HSE06 on r2SCAN+rVV10 geometries run on slab model of the orthorhombic Pca21 ZrO2 (100) surface (free-standing, 6 cation layers), c-axis polarization, substitution of 2 F for one O on both sides of the slab (2 per side, cell area 26 Å²) (remark: not checked against measurements) finished: E_surf (mean of both faces, relative to the crystal and free HF and H2O at 0 K) = -1.10 J/m2, total energy referenced to the monoclinic (P21/c) bulk crystal and isolated HF and H2O at T = 0 K = -233.2 meV per cation, ΔE_bulk of the parent phase relative to the m-phase (P21/c) = 62.7 meV per cation, reaction energy ΔEr of the pristine film with HF, releasing H2O, per O replaced by 2 F (negative if favourable) = -1.991 eV, magnitude of the vacuum-level step across the film = 0.00 eV, ionization energy shift with respect to the bare film (referenced to the bulk band edge, average of both faces) = 1.70 eV
LDA on r2SCAN+rVV10 geometries run on unsupported (101) nanosheet comprising 4 cationic layers of t-Hf0.5Zr0.5O2 (P42/nmc), orientation given in the axes of a 3.6 × 3.6 × 5.2 Å cell, Hf planes alternating with Zr planes, both faces clean (remark: not checked against measurements) finished: E_surf (mean of both faces) = 1.44 J/m2, energy with respect to the bulk monoclinic (P21/c) phase = 591.4 meV per cation, ΔE_bulk of the parent phase relative to the m-phase (P21/c) = 84.7 meV per cation, magnitude of the vacuum-level step across the film = 0.01 eV
HSE06 on r2SCAN+rVV10 geometries run on a free-standing (001) film of 8 cation layers cut from tetragonal (P42/nmc) HfO2, indexed on a 3.6 × 3.6 × 5.2 Å cell, with 2 H2O taken up on each face per 25 Å² cell (remark: the same calculation in r2SCAN+rVV10 missed its lab check; it may have no barrier to the lower form; only metastable) finished: E_surf (mean of both faces, relative to the crystal and free H2O at 0 K) = 0.28 J/m2, ΔE per adsorbed H2O with respect to the clean film (negative when adsorption is favored) = -0.833 eV